Computed values

CaZn2Sb2, film, in (10-11) orientation,, around 14 Å in thickness by r2SCAN -> electron affinity 3.52 eV
HfSiC2 (P3m1), V(C)[0] (site 2 of 6), 36-atom cell, μi = μi(pure element) by PBE (remark: doubtful: it includes the strain energy of another functional's geometry) -> formation energy 1.92 eV
ordered Ge0.5Si0.5O2 (P21/c) by SevenNet-0+D3(BJ) (machine-learned potential) -> volume 8.7 Å³ per atom
ordered Ge0.5Si2.5N4 (I-4), V(N)[0] (next to 1 Ge and 2 Si), 28-atom cell, μi = μi(pure element) by WC (remark: doubtful: it includes the strain energy of another functional's geometry) -> formation energy 4.42 eV
ordered Ga0.6Al0.4As(11-20) surface (R3m), 6.0-Å-thick slab by PBEsol -> surface energy 0.78 J/m²
B3NP2 (Imm2), (100) surface, 7.5 Å film by r2SCAN -> ionization energy 5.82 eV
Ga2Al2As3P (Pm) by GFN1-xTB (tight binding) -> energy of mixing from GaAlAs2 and GaAlP2 in the Pmc21 structure -15.76 meV/atom
SnS2(1 1 0) surface (I-42d), 7.6-Å-thick slab by HSEsol -> ionization energy 6.92 eV; vs measured: SnS2 (P-3m1): ionisation energy 6.44 eV (single crystal, 300 K, slight surface contamination, possible band bending, XPS)